Computed values

| compound | space group | method | theoretical density [g/cm^3] | E_compound − E_competing phases [meV per atom] | crystal binding energy relative to isolated atoms [eV atom⁻¹] | electronic DOS g(EF) [per eV per atom] |
|---|---|---|---|---|---|---|
| HfTiSb | I4/mmm | DFT-r2SCAN | 9.57 | 7 | 5.11 | 0.55 |